First-principles data

At the MACE-MPA-0 (machine-learned potential) level, Ag2Hg (space group P6/mmm) (on the lattice of Ag2Bi) (remark: without LO-TO splitting) shows a maximum zone-center phonon frequency (no LO-TO splitting) of 123 cm⁻¹.

According to DFT-PBEsol, CoRuGeSi (space group Pmm2) (on the lattice of CoNiGeSi) has a magnetic moment of 0.16 μB/atom.

According to DFT (r2SCAN), the gold thallium manganese oxide AuTlMn3O8 (space group Cm, #8) (remark: doubtful: it includes the strain energy of another functional's geometry) has a formation energy from the elements of -1.47 eV atom⁻¹.

According to GW (G0W0 from LDA), CuAu-I Al0.5Ga0.5As ((110)-plane biaxial strain: +3%, cell clamped out of plane) has a calculated direct gap Eg,dir of 0.719 eV.

According to DFT-PBEsol, Ge1 Hf3 O8 (space group Cmmm, #65) (remark: without LO-TO splitting) has a maximum zone-center phonon frequency (no LO-TO splitting) of 795 cm⁻¹.

According to AM05, K4AlTaCl12 (space group R-3m) (+2.4% biaxial strain in the (10-10) plane) (remark: doubtful) has a conduction-band effective mass of 1.76 mₑ.

At the PBEsol+D3(BJ) level, As1 Au1 Cu2 S1 Se3 (space group Cm, #8) (uniaxial strain ∥ [001]: +3%) shows a DOS near EF (about ±0.2 eV) of 0.566 states/eV per atom.

At the DFT (r2SCAN) level, Li2VNbO6 (space group R-3) shows a compression modulus of 156 GPa.

At the DFT-PBE level, S1 Sn3 Te2 (space group P-3m1, #164) shows an average volume per atom of 30.0 Å3/atom.

According to DFT-PBE, a two-dimensional structure of gallium selenide GaSe (-0.5% uniaxial strain along the shortest lattice vector) has a strain energy per atom of 0.210 meV atom⁻¹ and a uniaxial stress (tension positive) of -0.339 N/m.

At the DFT-PBEsol level, the potassium nickel selenide KNi2Se2 (space group I4/mmm, #139) (+2% (001) biaxial strain) (remark: without LO-TO splitting) shows a maximum zone-center phonon frequency (no LO-TO splitting) of 227 cm⁻¹.

According to PET-OMat-S (machine-learned potential), ordered Cd0.75Zn0.25S (space group P3m1, #156) has a formation energy from the elements of -0.67 eV atom⁻¹.

At the DFT-PBE level, hexagonal Pd2Ge (space group P-62m, #189) (+3% (10-10) biaxial strain) shows a DOS near EF (about ±0.2 eV) of 0.248 states/eV per atom.

According to DFT-PBE, the mercury zinc tin phosphide HgZn2Sn3P6 (space group P-4m2, #115) (+1.5% (001) biaxial strain) has a strain energy per atom of 3.026 meV atom⁻¹ and an average in-plane stress (σxx + σyy)/2 (tensile > 0) of 1.338 GPa.

According to DFT-PBE, TiTaSi2 (space group Immm) (+3% biaxial strain in the (010) plane) has a first-shell Si bond distance (max.) of 2.952 Å and an out-of-plane strain normal to (010) of -3.209 %.

At the PET-MAD-S 1.6 (machine-learned potential) level, the Ba-Ir-Ag-In compound BaIrAgIn2 (space group I4mm, #107) (uniaxial strain ∥ [110]: +0.5%) shows an average volume per atom of 25.2 Å3/atom.